Simulation summary

compound & symmetry & theory & result \\
\hline
C5H5N5O2 & No. 2 & r2SCAN+rVV10 & nearest neighbours (C–H) 1.08 Å; nearest neighbours (N–N) 1.13 Å; nearest neighbours (O–N) 1.25 Å; nearest neighbours (C–N) 1.30 Å \\
La2MgPd4Sb3 & No. 115 & DFT-r2SCAN & nearest neighbours (Pd–Sb) 2.60 Å; nearest neighbours (Mg–Pd) 2.67 Å; nearest neighbours (La–Sb) 3.38 Å \\
Sc2SbSe & No. 187 & DFT-r2SCAN & nearest neighbours (Sc–Se) 2.83 Å; nearest neighbours (Sc–Sb) 2.89 Å \\
C15H14N2O6 & No. 2 & r2SCAN+rVV10 & nearest neighbours (H–O) 0.97 Å; nearest neighbours (C–H) 1.08 Å; nearest neighbours (C–O) 1.23 Å; nearest neighbours (O–N) 1.23 Å; nearest neighbours (C–N) 1.37 Å; nearest neighbours (C–C) 1.38 Å \\
Li2VCl4 & No. 65 & r2SCAN+U & nearest neighbours (V–Cl) 2.49 Å; nearest neighbours (Li–Cl) 2.56 Å \\
Cs2SiBrCl5 & I4mm & r2SCAN+rVV10 & nearest neighbours (Si–Cl) 2.22 Å; nearest neighbours (Si–Br) 2.44 Å; nearest neighbours (Cs–Cl) 3.60 Å \\
C12H12CdN4O5S & No. 2 & r2SCAN+rVV10 & nearest neighbours (O–H) 0.98 Å; nearest neighbours (N–H) 1.03 Å; nearest neighbours (C–H) 1.08 Å; nearest neighbours (C–O) 1.25 Å; nearest neighbours (C–N) 1.32 Å; nearest neighbours (C–C) 1.37 Å \\
LaAg6F12 & R-3 & DFT-r2SCAN & nearest neighbours (Ag–F) 2.19 Å; nearest neighbours (La–F) 2.32 Å \\
CaFeSn(PO4)3 & No. 161 & r2SCAN+U & nearest neighbours (P–O) 1.51 Å; nearest neighbours (Fe–O) 1.94 Å; nearest neighbours (Sn–O) 2.00 Å; nearest neighbours (Ca–O) 2.34 Å \\
NaPuSn2Cl8 & P-1 & r2SCAN+rVV10 & nearest neighbours (Sn–Cl) 2.57 Å; nearest neighbours (Pu–Cl) 2.71 Å; nearest neighbours (Na–Cl) 2.76 Å \\
NpOCl2 & No. 71 & r2SCAN+rVV10 & nearest neighbours (Np–O) 2.06 Å; nearest neighbours (Np–Cl) 2.74 Å \\
Ni3Pd2 & No. 166 & DFT-r2SCAN & nearest neighbours (Ni–Ni) 2.46 Å; nearest neighbours (Ni–Pd) 2.60 Å \\
YCu2Sb2O4S2 & I4/mmm & r2SCAN+rVV10 & nearest neighbours (Sb–O) 2.15 Å; nearest neighbours (Cu–S) 2.33 Å; nearest neighbours (Y–O) 2.34 Å \\
BaAgZnF7 & No. 14 & DFT-r2SCAN & nearest neighbours (Zn–F) 1.91 Å; nearest neighbours (Ag–F) 2.04 Å; nearest neighbours (Ba–F) 2.64 Å \\
LaAu3Sn2 & Immm & DFT-r2SCAN & nearest neighbours (Au–Sn) 2.65 Å; nearest neighbours (La–Au) 3.15 Å \\
La2Ga2Al & No. 12 & DFT-r2SCAN & nearest neighbours (Ga–Al) 2.64 Å; nearest neighbours (La–Ga) 3.19 Å \\